Computed values

According to DFT-r2SCAN, a defect pair of a silicon substitutional on gallium and a nitrogen substitutional on arsenic in GaAs (charge -1, atom: Si with 1 N at 1.72 Å, 1 Ga at 2.48 Å and 2 As at 2.57 Å, part of the defect) has a ground-state Bader charge of Si of 1.27 e. According to HSE06 on r2SCAN+rVV10 geometries, the 180° domain wall on (31-40) in wurtzite GaN (an IDB* with a kink every 3½ cells, whose step moves those kinks, at +2% biaxial strain across the polar axis) (remark: not checked against measurements; small changes of the gap are unreliable) has a computed VBM–CBM gap (of a single domain, on the supercell's k-mesh) of 2.95 eV, a computed VBM–CBM gap (with the walls, on the supercell's k-mesh) of 2.92 eV, a valence band edge relative to the single-domain value of 0.04 eV and a change in conduction band minimum from the single-domain value of 0.02 eV. At the HSE06-D3//r2SCAN+rVV10 level, HfCl4 adsorbed on amorphous SiO2 with 4.1 Si-CH3 per nm² (coverage 0.69 per nm², intact) (remark: not checked against measurements; one small patch, and a learned potential made the glass; at best metastable, as a reacted form is lower in r2SCAN+rVV10) shows an Ead (negative values indicate attraction to the surface) of -1.05 eV. According to scalar-relativistic LDA, a free pair of neutral oxygen and silver atoms (lowest state found, impact parameter b = 0, vs. Ecm) (remark: not checked against measurements) has a distance of closest approach at 1000 eV of 0.4543 angstrom and a distance of closest approach at 3000 eV of 0.2947 angstrom.